* Ga6N5Sb [Pm], neutral O interstitial, 24-atom cell, from the pure elements: DFT-HSE06 (remark: doubtful: it includes the strain energy of another functional's geometry) formation energy -0.61 eV
* orthorhombic ordered ZnSe0.75Te0.25 [Pmm2], neutral vacant selenium site (VSe) (site 1 of 2), 32-atom cell, from the pure elements: DFT (LDA) formation energy 2.35 eV
* cubic Ti4C3N [Pm-3m], neutral carbon-on-nitrogen antisite defect (CN), 32-atom cell, from the pure elements: PET-OMAD-S (machine-learned potential) formation energy 2.31 eV
* orthorhombic NbW2ReSe8 [Imm2], neutral fluorine interstitial (F_i), 24-atom cell, from the pure elements: rev-vdW-DF2 (remark: doubtful: it includes the strain energy of another functional's geometry) formation energy -0.06 eV
* monoclinic WMo3Se7Te [Pm], neutral vacant molybdenum site (VMo) (next to 4 Se and 2 Te), 24-atom cell, from the pure elements: r2SCAN+D3(BJ) formation energy 4.52 eV
* monoclinic Ti3Pt4Si4 [C2/m], neutral vacant platinum site (VPt), 33-atom cell, from the pure elements: rMS-RPBEl (remark: doubtful: it includes the strain energy of another functional's geometry) formation energy 2.22 eV
* SnGe2Si3N8 [R-3m], neutral Sn-on-Si antisite, 28-atom cell, from the pure elements: DFT-PBEsol formation energy 4.31 eV
* monoclinic ordered GaTe0.375Se0.625 [Pm], neutral tellurium interstitial (Te_i), 32-atom cell, from the pure elements: DFT (LDA) (remark: doubtful: it includes the strain energy of another functional's geometry) formation energy 1.38 eV
* tetragonal LaZr2Ir2 [I4/mmm], neutral vacant zirconium site (VZr), 25-atom cell, from the pure elements: DFT-PBEsol formation energy 3.51 eV
* Sr3Ag2In9 [C2/m], neutral H interstitial, 28-atom cell, from the pure elements: DFT-r2SCAN formation energy 0.39 eV
* monoclinic Ca3Pt7Al2 [C2/m], neutral vacant calcium site (VCa) (16-fold site), 36-atom cell, from the pure elements: DFT-HSE06 (remark: doubtful: it includes the strain energy of another functional's geometry) formation energy 2.51 eV
* monoclinic Mg2CdO3 [Cc], neutral vacant oxygen site (VO) (site 1 of 3), 36-atom cell, from the pure elements: DFT-r2SCAN formation energy 4.03 eV
* tetragonal YSc2AlC [P4/mmm], neutral vacant yttrium site (VY), 30-atom cell, from the pure elements: DFT-PBEsol formation energy 4.65 eV
* trigonal ZrWMo2S8 [P3m1], neutral vacant molybdenum site (VMo) (site 1 of 2), 36-atom cell, from the pure elements: DFT (LDA) (remark: doubtful: it includes the strain energy of another functional's geometry) formation energy 6.14 eV
* monoclinic Ni2CuAl3 [P2_1/m], neutral copper-on-nickel antisite defect (CuNi) (site 1 of 2), 24-atom cell, from the pure elements: DFT-HSE06 (remark: doubtful: it includes the strain energy of another functional's geometry) formation energy 1.07 eV
* triclinic Sn2Si5C2Ge5 [P1], neutral vacant carbon site (VC) (next to 3 Si and 1 Sn), 28-atom cell, from the pure elements: DFT-HSE06 (remark: doubtful: it includes the strain energy of another functional's geometry) formation energy -1.08 eV
* trigonal HfSSe [P3m1], neutral sulfur interstitial (S_i), 45-atom cell, from the pure elements: r2SCAN+D3(BJ) formation energy 1.11 eV
* trigonal Si3CGe2 [P3m1], neutral germanium interstitial (Ge_i), 24-atom cell, from the pure elements: PET-MAD-S 1.6 (machine-learned potential) (remark: doubtful: the cells may differ in a second way, such as a distortion that only some of them made, so their differences needn't come from the stated change) formation energy 1.36 eV
* Hf3Ti5Si8 [Pm], neutral Ti vacancy (site 4 of 5), 32-atom cell, from the pure elements: DFT-r2SCAN formation energy 3.48 eV
* trigonal RbAg3CdC6N6 [P312], neutral cadmium-on-silver antisite defect (CdAg), 34-atom cell, from the pure elements: PET-OMat-S (machine-learned potential) (remark: doubtful: it relaxed to a cell whose proportions differ from the given one's by over 8%) formation energy 0.41 eV
* tetragonal La8PtPd5 [I-4], neutral vacant lanthanum site (VLa) (next to 2 Pd and 1 Pt), 28-atom cell, from the pure elements: MS-PBEl (remark: doubtful: it includes the strain energy of another functional's geometry) formation energy 1.86 eV
* Cu3Au-type MnPd3, neutral palladium-on-manganese antisite defect (PdMn), 32-atom cell, Mn-rich: PET-OMat-S (machine-learned potential) formation energy 1.30 eV
* tetragonal Y5Si3 [I4/mcm], neutral vacant yttrium site (VY) (8-fold site), 32-atom cell, Y-rich: DFT-HSE06 (remark: doubtful: it includes the strain energy of another functional's geometry) formation energy 1.81 eV
* rhombohedral ordered Sn0.0625Ge0.5625Si0.375 [R3m], neutral vacant germanium site (VGe) (site 8 of 9), 48-atom cell, from the pure elements: WC (remark: doubtful: it includes the strain energy of another functional's geometry) formation energy 2.22 eV
* Sc6As5Se [C2/m], neutral Sc interstitial, 36-atom cell, from the pure elements: r2SCAN+rVV10 (remark: doubtful: it includes the strain energy of another functional's geometry) formation energy 4.23 eV
* tetragonal ordered ZnS0.75Te0.25 [P-4m2], neutral oxygen interstitial (O_i), 32-atom cell, from the pure elements: SevenNet-0 (machine-learned potential) (remark: doubtful) formation energy -0.51 eV
* trigonal Zr2Sn3S10 [P-3m1], neutral sulfur-on-tin antisite defect (SSn) (site 2 of 2), 45-atom cell, from the pure elements: PET-MAD-S 1.6+D3(BJ) (machine-learned potential) formation energy 3.39 eV
* tetragonal MgZr2Al [P4/mmm], neutral argon interstitial (Ar_i), 36-atom cell, from the pure elements: TM (remark: doubtful: it includes the strain energy of another functional's geometry) formation energy 5.24 eV
* triclinic Sn8Ge2S9Se [P1], neutral tin-on-sulfur antisite defect (SnS) (site 5 of 9), 40-atom cell, from the pure elements: DFT-PBEsol formation energy 2.01 eV
* Cs2IrFCl5 [I4mm], neutral Cl vacancy (site 2 of 2), 36-atom cell, from the pure elements: DFT-PBEsol formation energy 1.89 eV
* triclinic Ru3Ir2Cu2Al3 [P-1], neutral ruthenium-on-iridium antisite defect (RuIr), 30-atom cell, from the pure elements: BEEF-vdW (remark: doubtful: it includes the strain energy of another functional's geometry) formation energy 0.58 eV
* D03 Mg3Y [Fm-3m], neutral vacant magnesium site (VMg) (next to 8 Mg), 32-atom cell, Y-rich: DFT-HSE06 (remark: doubtful: it includes the strain energy of another functional's geometry) formation energy 1.68 eV